DFT results

rutile tin(IV) oxide (space group P4₂/mnm), In substituting for Sn neighboring N substituting for O, charge +3, spin 1/2, about C1 symmetry, nucleus: Sn with 6 O at 2.00 to 2.24 Å, 3.16 Å from the atom with the most spin by DD-PBE0 on HSE06 geometries (remark: the isotropic part lacks core polarization) -> isotropic ¹¹⁹Sn hyperfine coupling a -198 MHz, axial ¹¹⁹Sn hyperfine coupling b (A∥ = a + 2b) -16.9 MHz